Computed values

Crystal & Symmetry & Functional & Highest zone-centre vibration of the computed cell [cm⁻¹] & Energy of mixing from Sr2PdGa3 and Sr2PdAl3 in the P-6m2 structure [meV/atom] \\
\hline
Sr2PdAlGa2 & P-6m2 & PET-OMat-S (machine-learned potential) & 286.8 & -0.287 \\